DFT results

Crystal  System  Theory  In–P distance to the leaving group [angstrom]  Magnitude of the unstable-mode frequency [1/cm]
sixth transition state in the aqueous oxidation of the In-P bond of In(OH)2(H2O)-PH2 (a cluster model of InP) by H2O2  3 further explicit waters, etchant at 1 mol/L, multistep oxidation; at this point: In-P breaks  B3LYP-D4/C-PCM  3.878  75